O3-CrNaO₂, fixed NaNiO₂ cell by DFT-r2SCAN -> net moment 0.75 μB per atom
Co3Pt2Cu3 in P4mm, -1% biaxial strain in the (001) plane by SevenNet-l3i5 (machine-learned potential) -> volume 12.3 Å³ per atom
rock-salt ScN by DFT-PBEsol -> Poisson's ratio (Hill average) 0.190, longitudinal speed of sound in a polycrystal 9.978 km/s, transverse speed of sound in a polycrystal 6.174 km/s, elastic Debye temperature 907.9 K [expt.: Debye temperature 721 K]
GaAlSbBi in P3m1, -1.5% biaxial strain in the (0001) plane by DFT-PBE (remark: without LO-TO splitting) -> top optical phonon 304 cm⁻¹